Computed values

Compound; Case; Functional; Remark; Result
Ag + Lu system (two neutral atoms in free space); lowest electronic state found, relative to the separate atoms; scalar-relativistic MP2; not checked against measurements; "interaction potential at an internuclear distance of 0.45 Å 5221.4 eV; interaction potential at an internuclear distance of 0.9 Å 379.0 eV; interaction potential at an internuclear distance of 1 Å 229.7 eV; interaction potential at an internuclear distance of 1.1 Å 142.8 eV; interaction potential at an internuclear distance of 1.2 Å 90.18 eV; interaction potential at an internuclear distance of 1.3 Å 57.61 eV"
Be + S system (two neutral atoms in free space); lowest electronic state found, relative to the separate atoms; scalar-relativistic PBE0; not checked against measurements; "interaction potential at an internuclear distance of 0.07 Å 8350.4 eV; interaction potential at an internuclear distance of 0.1 Å 4970.8 eV; interaction potential at an internuclear distance of 0.125 Å 3500.2 eV; interaction potential at an internuclear distance of 0.15 Å 2593.5 eV; interaction potential at an internuclear distance of 0.2 Å 1584.6 eV; interaction potential at an internuclear distance of 0.25 Å 1055.4 eV"
Se + Sn system (two neutral atoms in free space); lowest electronic state found, relative to the separate atoms; scalar-relativistic PBE0; not checked against measurements; interaction potential at an internuclear distance of 2.2 Å -4.381 eV
an isolated pair of neutral Sr and Pt atoms; lowest electronic state found, relative to the separate atoms; scalar-relativistic LDA; "not checked against measurements; lacks spin-orbit coupling, which matters here"; "interaction potential at an internuclear distance of 1.8 Å 0.122 eV; interaction potential at an internuclear distance of 2 Å -3.535 eV; interaction potential at an internuclear distance of 2.2 Å -4.793 eV"